CC(C)O* on Ru(101̄5) | RPBE//rev-vdW-DF2 (remark: the same calculation in rev-vdW-DF2 missed its lab check) | formation energy (against CH4(g), H2O(g) and H2(g)) 5.16 eV
C2 adsorbed on Mo(321) | rev-vdW-DF2 (remark: this method missed its lab check) | formation energy (against CH4(g) and H2(g)) 1.68 eV